{"compound": "C7H3F2P", "space_group": "P2_1/m", "method": "rVV10", "remark": "without LO-TO splitting", "highest-frequency Γ mode without LO–TO splitting [cm-1]": 3151}
{"compound": "Ti6Mo7", "space_group": "R-3m", "method": "MACE-MPA-0 (machine-learned potential)", "remark": "without LO-TO splitting", "highest-frequency Γ mode without LO–TO splitting [cm-1]": 259}